Compound  Symmetry  System  Functional  Remark  Result
CuHg2AlSe4  No. 82  In substitutional on Al, substitution level 1/4  CAM-B3LYP  -  calculated maximum gap around the Fermi energy 3.149 eV; calculated energy separation between the highest filled and lowest empty states 3.149 eV
La2Cu2O5  No. 12  -  r2SCAN  -  electronic DOS in a window of about ±0.4 eV centered on the Fermi energy 0.223 states/eV per atom
Ga2Al3PSb3As  No. 5  -  r2SCAN  -  E_f -0.3 eV/atom
W2TiMoTe8  No. 187  neutral native Te interstitial, 36-site supercell, all Δμ = 0 relative to the elemental phases  HSE06  doubtful: it includes the strain energy of another functional's geometry  E_form 1.8 eV
Y6ScInN8  No. 10  neutral Y monovacancy (site 4 of 4), calculated in a cell of 32 atoms  LDA  doubtful  total spin magnetic moment of the cell 0.000 Bohr magnetons; largest on-site spin moment 0.000 Bohr magnetons
Sr2OsH6  No. 225  neutral native Os interstitial, calculated in a cell of 72 atoms  BLYP  doubtful: the moment doesn't fit the electron count, so bands are partly filled on this k-mesh  total spin magnetic moment of the cell 1.893 Bohr magnetons; largest on-site spin moment 0.855 Bohr magnetons
Hf6Co4Cu5Au  No. 38  -  r2SCAN  -  calculated VBM–CBM gap 0.0 eV
Hf5Cr3Zn4N4  No. 8  -  PBEsol  doubtful: the cells may differ in a second way, such as a distortion that only some of them made, so their differences needn't come from the stated change  atomic volume 13 Å³/atom
YScTi2O7  No. 5  N substitutional on O (site 3 of 4), doped with 14.3% nitrogen  BEEF-vdW  -  calculated maximum gap around the Fermi energy 2.171 eV; calculated energy separation between the highest filled and lowest empty states 0.472 eV
NiTe(11-20) surface  No. 160  10.3 Å thick film  r2SCAN+rVV10+SOC  doubtful: it includes the strain energy of another functional's geometry  γ_surf 0.7 J/m^2
IrPtNi2Al4  No. 8  Pd substitutional on Ni (next to 8 Al, 4 Ir, 1 Ni and 1 Pt), substitution level 1/8  SCAN+rVV10  doubtful: it includes the strain energy of another functional's geometry  energy of substitution -0.3 eV
HfTiNiSi2  No. 119  Zr substitutional on Hf, substitution level 1/5  optB86b-vdW  -  calculated energy separation between the highest filled and lowest empty states 0.000 eV